Calculated properties

With PBEsol, we obtain for CsSbP2O8 (space group P-3) (+1.6% uniaxial strain along [0001], other dimensions held) an average nearest-neighbor distance ⟨dNN⟩ of 1.709 Å, a shortest center-to-vertex distance in the Cs coordination polyhedron of 3.147 Å and a distance from Cs to its farthest first-shell neighbor of 3.147 Å.
With PBEsol, we obtain for a 2D sheet of PbSO₄ (lead sulphate) (with the lattice vectors of SnSO₄) an average nearest-neighbor distance ⟨dNN⟩ of 1.626 Å, a distance between the outermost atomic planes of 4.504 Å and a Pb-site bond length averaged over the 3 nearest neighbours of 2.344 Å.
With PBEsol, we obtain for a sheet of ReNbS2Te2 an average nearest-neighbor distance ⟨dNN⟩ of 2.504 Å, a distance between the outermost atomic planes of 3.453 Å, a lattice parameter a of 3.342 Å, a unit-cell parameter b of 5.785 Å and a Re-site bond length averaged over the 3 nearest neighbours of 2.405 Å.
With PBEsol, we obtain for Zr4Co2In5 (space group P2/m) (+3% biaxial strain in the (001) plane, other dimensions held) an average nearest-neighbor distance ⟨dNN⟩ of 2.716 Å, a shortest center-to-vertex distance in the In coordination polyhedron of 2.804 Å and a distance from In to its farthest first-shell neighbor of 3.352 Å.
Calculations on Sn₂GeTe₃ (space group #164) (shear strain of +3.6% between the [11̄00] and [0001] directions) with PBEsol yield an average nearest-neighbor distance ⟨dNN⟩ of 3.001 Å, a shortest center-to-vertex distance in the Ge coordination polyhedron of 2.933 Å and a distance from Ge to its farthest first-shell neighbor of 3.000 Å.
Calculations on CrMo₃O₁₂ (space group #6) (with the lattice vectors of WMo₃O₁₂) with rev-vdW-DF2 (remark: doubtful) yield an average nearest-neighbor distance ⟨dNN⟩ of 1.748 Å and a Cr-site bond length averaged over the 5 nearest neighbours of 1.849 Å.
Calculations on ordered Hf₀.₄Zr₀.₆S₁.₄Se₀.₆ (space group #156) (+3% biaxial (0001) strain at constant perpendicular cell length) with rev-vdW-DF2 yield an average nearest-neighbor distance ⟨dNN⟩ of 2.607 Å, a shortest center-to-vertex distance in the Se coordination polyhedron of 2.701 Å and a distance from Se to its farthest first-shell neighbor of 2.719 Å.
Calculations on Sn₂Si₆C₅Ge₃ (space group #156) (shear strain of +4.5% between the [11̄00] and [0001] directions) with rev-vdW-DF2 yield an average nearest-neighbor distance ⟨dNN⟩ of 2.064 Å, a shortest center-to-vertex distance in the Si coordination polyhedron of 1.899 Å and a distance from Si to its farthest first-shell neighbor of 2.435 Å.
With PBE, we obtain for SnC7 (space group P-43m) (on the lattice of GeC7) an average nearest-neighbor distance ⟨dNN⟩ of 1.649 Å and a Sn-site bond length averaged over the 4 nearest neighbours of 1.892 Å.
With PBEsol, we obtain for CaCrCl₅ (space group #15) (with the lattice vectors of CaTiCl₅) an average nearest-neighbor distance ⟨dNN⟩ of 2.385 Å and a Cr-site bond length averaged over the 6 nearest neighbours of 2.345 Å.
With PBE, we obtain for Sb₇GaP₄As₄ (space group #25) (with the lattice vectors of In₇GaP₄As₄) an average nearest-neighbor distance ⟨dNN⟩ of 2.567 Å and a Sb-site bond length averaged over the 4 nearest neighbours of 2.756 Å.
With PBE+D3(BJ), we obtain for ScGa2P2As (space group P-6m2) (on the lattice of ScIn2P2As) an average nearest-neighbor distance ⟨dNN⟩ of 2.565 Å and a Ga-site bond length averaged over the 4 nearest neighbours of 2.581 Å.
With PBEsol, we obtain for AgAl3 (space group P4/mmm) (on the lattice of CuAl3) an average nearest-neighbor distance ⟨dNN⟩ of 2.731 Å and an Ag-site bond length averaged over the 12 nearest neighbours of 2.742 Å.
Calculations on SrAgSeH (space group #129) (with the lattice vectors of SrAgSeF) with PBE yield an average nearest-neighbor distance ⟨dNN⟩ of 2.670 Å and a H-site bond length averaged over the 4 nearest neighbours of 2.528 Å.
With rev-vdW-DF2, we obtain for SnSe (space group Cmcm) (on the lattice of PbSe) an average nearest-neighbor distance ⟨dNN⟩ of 2.733 Å and a Sn-site bond length averaged over the 5 nearest neighbours of 3.024 Å.
Calculations on ordered BaZr₀.₅Ti₀.₅O₃ (space group #139) (with the lattice vectors of Pb₂ZrTiO₆) with PBEsol yield an average nearest-neighbor distance ⟨dNN⟩ of 2.149 Å and a Ba-site bond length averaged over the 8 nearest neighbours of 2.860 Å.
With LDA, we obtain for CdMnTe₂ (space group #164) (uniaxially strained by -3% along [0001], zero transverse strain) an average nearest-neighbor distance ⟨dNN⟩ of 2.805 Å, a shortest center-to-vertex distance in the Te coordination polyhedron of 2.753 Å and a distance from Te to its farthest first-shell neighbor of 2.962 Å.
With r2SCAN, we obtain for AgIn (space group #156) (uniaxially strained by +1.6% along [0001], zero transverse strain) an average nearest-neighbor distance ⟨dNN⟩ of 2.927 Å, a shortest center-to-vertex distance in the In coordination polyhedron of 2.991 Å and a distance from In to its farthest first-shell neighbor of 3.292 Å.
With PBE, we obtain for WMoCuAl5 (space group P4/mmm) (+1.6% biaxial strain in the (001) plane, other dimensions held) an average nearest-neighbor distance ⟨dNN⟩ of 2.712 Å, a shortest center-to-vertex distance in the W coordination polyhedron of 2.712 Å and a distance from W to its farthest first-shell neighbor of 2.752 Å.
Calculations on Ta₂NbN₃ (space group #155) (+1.6% biaxial (101̄0) strain at constant perpendicular cell length) with LDA yield an average nearest-neighbor distance ⟨dNN⟩ of 2.223 Å, a shortest center-to-vertex distance in the Nb coordination polyhedron of 2.232 Å and a distance from Nb to its farthest first-shell neighbor of 2.245 Å.
Calculations on ordered Si₀.₅Ge₀.₅ (space group #53) (shear strain of +1.5% between the [100] and [010] directions) with PBE yield an average nearest-neighbor distance ⟨dNN⟩ of 2.404 Å, a shortest center-to-vertex distance in the Ge coordination polyhedron of 2.432 Å and a distance from Ge to its farthest first-shell neighbor of 2.484 Å.
With PBE, we obtain for Sn₃STe₂ (space group #164) (with the lattice vectors of Pb₃STe₂) an average nearest-neighbor distance ⟨dNN⟩ of 3.156 Å and a Sn-site bond length averaged over the 6 nearest neighbours of 3.193 Å.
Calculations on MgRu₆As₂P₂ (space group #38) (+2% biaxial (001) strain at constant perpendicular cell length) with PBE yield an average nearest-neighbor distance ⟨dNN⟩ of 2.463 Å, a shortest center-to-vertex distance in the Mg coordination polyhedron of 2.833 Å and a distance from Mg to its farthest first-shell neighbor of 3.059 Å.
With PBEsol, we obtain for a 2D sheet of TiTe₂ (titanium(IV) telluride) an average nearest-neighbor distance ⟨dNN⟩ of 2.743 Å, a distance between the outermost atomic planes of 3.507 Å, a lattice parameter a of 3.653 Å and a Te-site bond length averaged over the 3 nearest neighbours of 2.743 Å.
Calculations on a 2D sheet of MoSSe with PBE yield an average nearest-neighbor distance ⟨dNN⟩ of 2.459 Å, a distance between the outermost atomic planes of 3.233 Å, a lattice parameter a of 3.250 Å and a Mo-site bond length averaged over the 6 nearest neighbours of 2.478 Å.
With PBEsol, we obtain for ordered AlP₀.₅As₀.₅ (space group #156) (with the lattice vectors of Ga₂PAs) an average nearest-neighbor distance ⟨dNN⟩ of 2.385 Å and an Al-site bond length averaged over the 4 nearest neighbours of 2.403 Å.
With PBEsol, we obtain for a sheet of NiTe (on the lattice of CuTe) an average nearest-neighbor distance ⟨dNN⟩ of 2.498 Å, a distance between the outermost atomic planes of 3.529 Å and a Ni-site bond length averaged over the 8 nearest neighbours of 2.550 Å.
Calculations on HfSi₂O₆ (space group #21) (shear strain of +1.2% between the [100] and [001] directions) with PBEsol yield an average nearest-neighbor distance ⟨dNN⟩ of 1.657 Å, a shortest center-to-vertex distance in the Si coordination polyhedron of 1.620 Å and a distance from Si to its farthest first-shell neighbor of 1.625 Å.
With PBEsol, we obtain for ordered SnSe₀.₂Te₀.₈ (space group #139) (with the lattice vectors of Pb₅SeTe₄) an average nearest-neighbor distance ⟨dNN⟩ of 3.136 Å and a Sn-site bond length averaged over the 6 nearest neighbours of 3.191 Å.
With PBEsol, we obtain for a sheet of HfTiMoS6 an average nearest-neighbor distance ⟨dNN⟩ of 2.430 Å, a distance between the outermost atomic planes of 2.982 Å, a lattice parameter a of 5.827 Å and a Ti-site bond length averaged over the 6 nearest neighbours of 2.420 Å.
With PBEsol, we obtain for CoPd (space group #166) (uniaxially strained by -1.5% along [0001], zero transverse strain) an average nearest-neighbor distance ⟨dNN⟩ of 2.585 Å, a shortest center-to-vertex distance in the Pd coordination polyhedron of 2.585 Å and a distance from Pd to its farthest first-shell neighbor of 2.642 Å.
Calculations on LiBi8InTe14 (space group P2/m) (-4.5% uniaxial strain along [010], other dimensions held) with PBE+D3(BJ) yield an average nearest-neighbor distance ⟨dNN⟩ of 3.011 Å, a shortest center-to-vertex distance in the Bi coordination polyhedron of 3.006 Å and a distance from Bi to its farthest first-shell neighbor of 3.265 Å.